Simulation summary

| Compound | Space group | Method | Remark | Energy of mixing from BaTiO3 and SrTiO3 in the Pm-3m structure [meV/atom] |
|---|---|---|---|---|
| Ba₂SrTi₃O₉ (barium strontium titanium oxide) | P3̄m1 | hybrid DFT (HSE06) | doubtful: it includes the strain energy of another functional's geometry | 4.218 |